{"formula": "Ca5MnSe6", "sg": "C2/m", "xc": "r²SCAN+rVV10", "electron effective mass [electron masses]": 0.51}
{"formula": "LuAcS3", "sg": "No. 63", "xc": "r2SCAN meta-GGA", "electron effective mass [electron masses]": 0.49}
{"formula": "Y2Pt2S7", "sg": "Fd-3m", "xc": "r2SCAN meta-GGA", "electron effective mass [electron masses]": 0.46}
{"formula": "Cs2KTiBr6", "sg": "Immm", "xc": "r²SCAN+U+rVV10", "electron effective mass [electron masses]": 3.70}
{"formula": "CdCl2·2H2O", "sg": "C2/m", "xc": "r²SCAN+rVV10", "electron effective mass [electron masses]": 0.40}
{"formula": "NaTmS2", "sg": "No. 166", "xc": "r2SCAN meta-GGA", "electron effective mass [electron masses]": 0.54}
{"formula": "Tl4CeS4", "sg": "No. 12", "xc": "r²SCAN+rVV10", "electron effective mass [electron masses]": 40.00}
{"formula": "Ag2InGaO4", "sg": "No. 164", "xc": "r2SCAN meta-GGA", "electron effective mass [electron masses]": 0.33}
{"formula": "C12H18BrN4O3Re", "sg": "No. 2", "xc": "r²SCAN+rVV10", "electron effective mass [electron masses]": 9.20}
{"formula": "HgAlBr4", "sg": "No. 2", "xc": "r²SCAN+rVV10", "electron effective mass [electron masses]": 1.10}
{"formula": "Li4AlOsO6", "sg": "No. 5", "xc": "r2SCAN meta-GGA", "electron effective mass [electron masses]": 8.90}
{"formula": "Ba2OBr2", "sg": "No. 72", "xc": "r²SCAN+rVV10", "electron effective mass [electron masses]": 0.58}